Calculated properties

1. diamond cubic Si (Fd-3m), As on Si's site next to Zn on Si's site, charge +1, spin 1, about C3v symmetry, nucleus: Si with 4 Si at 2.35 to 2.36 Å, 5.95 Å from the atom with the most spin, mean of 3 alike: r²SCAN on HSE06 geometries (remark: the ground state is unsure; probably depends on the cell's size) Voronoi spin population of the atom 0.023 electrons
2. 4H-silicon carbide, Si–H defect pair (Si_C–H_i), 4H polytype, charge 0, spin 1/2, on the hexagonal site of C, about Cs symmetry, nucleus: Si with 3 C at 1.87 Å and 1 Si at 2.15 Å, 2.5 Å from the atom with the most spin, mean of 2 alike: r²SCAN on HSE06 geometries (remark: this charge is never the stable one) Voronoi spin population of the atom 0.015 electrons